formula & space group & system & method & remark & result \\
\hline
Mn2IrCo2PdGa2 & P-4m2 & - & PBEsol & - & spectral reflectance at 589 nm 52.10 %; RI at 193 nm 1.619; extinction coefficient at 193 nm 1.813 \\
AuPbZn₂ & P4/mmm, #123 & - & PBEsol & - & spectral reflectance at 589 nm 85.81 %; RI at 589 nm 1.331; extinction coefficient at 589 nm 5.664; extinction coefficient at 193 nm 1.772 \\
Ba2Mg5Si3 & P4mm & - & r²SCAN & - & spectral reflectance at 589 nm 47.18 %; RI at 589 nm 3.700; extinction coefficient at 589 nm 2.436; RI at 193 nm 0.662; extinction coefficient at 193 nm 1.790 \\
Hf₃Pb & Pm3̄m, #221 & - & PBEsol & - & spectral reflectance at 589 nm 48.60 %; RI at 589 nm 2.992; extinction coefficient at 589 nm 2.710; RI at 193 nm 1.504; extinction coefficient at 193 nm 2.752 \\
HgPbSe₆Sn₄ & C2/m, #12 & - & TPSS & - & spectral reflectance at 589 nm 58.68 %; RI at 589 nm 5.021; extinction coefficient at 589 nm 3.515; RI at 193 nm 1.183; extinction coefficient at 193 nm 1.469 \\
Al₅Ga₃N₇Sb & P3m1, #156 & - & r²SCAN & - & spectral reflectance at 589 nm 12.39 %; RI at 589 nm 1.223; extinction coefficient at 589 nm 0.801; RI at 193 nm 2.330; extinction coefficient at 193 nm 0.861 \\
AlGaV₆ & Amm2, #38 & - & r²SCAN & - & spectral reflectance at 589 nm 53.63 %; RI at 589 nm 3.655; extinction coefficient at 589 nm 3.141; RI at 193 nm 1.568; extinction coefficient at 193 nm 1.978 \\
Ba₂O₆YZr & C2/m, #12 & (010) biaxial strain, ε = +2.25% & PBEsol & - & spectral reflectance at 589 nm 7.773 %; RI at 589 nm 1.771; extinction coefficient at 589 nm 0.056; RI at 193 nm 2.499; extinction coefficient at 193 nm 1.164 \\
Zr3Pt3Al2Ga & Amm2 & - & PBEsol & - & spectral reflectance at 589 nm 57.95 %; RI at 589 nm 3.642; extinction coefficient at 589 nm 3.619; RI at 193 nm 1.572; extinction coefficient at 193 nm 2.201 \\
Zr2Ta3Cr & R-3m & - & rMS-RPBEl & - & spectral reflectance at 589 nm 60.58 %; RI at 589 nm 3.921; extinction coefficient at 589 nm 3.945; RI at 193 nm 1.454; extinction coefficient at 193 nm 2.679 \\
CdGaMgTi & Pmmm, #47 & -1.5% biaxial strain in (010), no Poisson relaxation & LAK & - & spectral reflectance at 589 nm 47.62 %; RI at 589 nm 3.294; extinction coefficient at 589 nm 2.592; RI at 193 nm 0.883; extinction coefficient at 193 nm 2.635 \\
SSe₇Sn₃Ti & Pm, #6 & (001) biaxial strain, ε = -1.6% & r2SCAN+D3(BJ) & - & spectral reflectance at 589 nm 29.30 %; RI at 589 nm 3.111; extinction coefficient at 589 nm 0.837; RI at 193 nm 2.020; extinction coefficient at 193 nm 2.328 \\
AlCuHg₂Te₄ & Pmn2₁, #31 & - & PBEsol0 & - & spectral reflectance at 589 nm 30.29 %; RI at 589 nm 3.431; extinction coefficient at 589 nm 0.230; RI at 193 nm 2.252; extinction coefficient at 193 nm 2.093 \\
TaP (tantalum monophosphide) & I4₁md, #109 & - & rMGGAC & - & spectral reflectance at 589 nm 46.31 %; RI at 589 nm 3.971; extinction coefficient at 589 nm 2.208; RI at 193 nm 2.488; extinction coefficient at 193 nm 2.337 \\
Nb₃O₈Ti & P3̄m1, #164 & - & rev-vdW-DF2 & - & spectral reflectance at 589 nm 6.709 %; RI at 589 nm 1.699; extinction coefficient at 589 nm 0.021; RI at 193 nm 2.424; extinction coefficient at 193 nm 1.217 \\
AlB₂N₂Sb & P3m1, #156 & in the unit cell of AlB₂N₂As & PBEsol & - & spectral reflectance at 589 nm 22.33 %; RI at 589 nm 1.520; extinction coefficient at 589 nm 1.216; RI at 193 nm 2.913; extinction coefficient at 193 nm 1.302 \\
As₆BIn₅ & Pm, #6 & - & r²SCAN & - & spectral reflectance at 589 nm 37.20 %; RI at 589 nm 3.791; extinction coefficient at 589 nm 1.091; RI at 193 nm 1.258; extinction coefficient at 193 nm 2.485 \\
Ag₂InNi₂Pd & P3m1, #156 & in the unit cell of PdNi₂Cu₂In & PBEsol & - & spectral reflectance at 589 nm 56.81 %; RI at 589 nm 2.419; extinction coefficient at 589 nm 3.273; RI at 193 nm 1.621; extinction coefficient at 193 nm 1.538 \\
Au2CuIn & P4/mmm & - & PBEsol & doubtful: two programs disagree under PBEsol & spectral reflectance at 589 nm 66.84 %; extinction coefficient at 589 nm 3.561; RI at 193 nm 1.353 \\
tetragonal strontium tin oxide & I4/mcm, #140 & at 6 GPa & HSE06+BSE & - & spectral reflectance at 589 nm 11.18 %; RI at 589 nm 2.005 \\
HfTiRhCu3 & P4mm & - & PBEsol & - & spectral reflectance at 589 nm 52.09 %; RI at 589 nm 3.918; extinction coefficient at 589 nm 2.919; RI at 193 nm 1.252; extinction coefficient at 193 nm 2.362 \\
AgAuBi₈ & C222, #21 & in the unit cell of AgAuSn₈ & PBEsol & - & spectral reflectance at 589 nm 71.01 %; RI at 589 nm 2.942; extinction coefficient at 589 nm 5.006; RI at 193 nm 0.743; extinction coefficient at 193 nm 2.271 \\
Al₅CuRh₄ & P4/mmm, #123 & - & rev-vdW-DF2 & - & spectral reflectance at 589 nm 53.48 %; RI at 589 nm 2.388; extinction coefficient at 589 nm 3.009; RI at 193 nm 2.023; extinction coefficient at 193 nm 1.841 \\
Se₃Si₂ & P3̄1m, #162 & - & LAK & - & spectral reflectance at 589 nm 30.78 %; RI at 589 nm 3.441; extinction coefficient at 589 nm 0.404; RI at 193 nm 2.097; extinction coefficient at 193 nm 2.497 \\